Calculated properties

Task: estimate the hybrid DFT (HSE06) result for a neutral silicon vacancy defect (site 2 of 4) in TiNi3Si4 (Pm) (vs. pure elements, 32 atoms/cell) (remark: doubtful: it includes the strain energy of another functional's geometry).
Answer: formation energy 0.77 eV

Task: estimate the DFT (r2SCAN) result for the NaOsO3 (1 0 0) surface (Pnma) (10.7 Å thin film).
Answer: work function 5.20 eV

Task: estimate the DFT (r2SCAN) result for a sodium dopant on a niobium site in cubic perovskite BaNbO3 (1 out of 8).
Answer: lattice constant a 4.119 Å, mean distance from the doped site to its 6 nearest neighbours 2.219 Å and change in volume per atom 1.378 %

Task: estimate the hybrid DFT (HSE06) result for a neutral Se vacancy (site 2 of 3) in Zn7S4Se3 (Cm) (28-atom cell).
Answer: mean outward shift of the defect site's first shell of neighbours -0.252 Å and largest shift of a host atom 0.580 Å